WC run on K2Po(111) slab [Fm-3m, no. 225], 14.3 Å thick film finished: E_vac − E_VBM = 3.50 eV
MS-PBEl run on LiCl, (110) film, about 12 Å thick, with Cu for the outermost Li finished: E_vac − E_VBM = 6.58 eV
mBEEF run on Ga3NP2 [Imm2], (010) surface, 16.4 Å film finished: E_vac − E_VBM = 5.76 eV
TASK run on Li4O5U(110) slab [I4/m, no. 87], 18.9 Å thick film finished: E_vac − E_VBM = 5.43 eV